{"formula": "pristine W(110)", "case": "MoCl5 adsorbed on a full inhibitor layer of octylphosphonic acid (bound by OctPO3H2 → PC8H18O3* + ½ H2; 5.4 per nm²), less one molecule per cell,, lateral cell area: 1.48 nm²", "xc": "r2SCAN+rVV10", "remark": "the adsorbed precursor is ionized, so this holds only at about one per cell; the reference layer relaxed to a lower form", "shortest distance from the molecule's Cl to an inhibitor's H [Å]": 2.78, "net Bader charge of the adsorbed molecule [e]": -0.54}